## Cl4PbSr (11-20) surface in R-3m, d_slab = 10.0 Å
PBE0@PBE results
calculated direct gap Eg,dir: 6.001 eV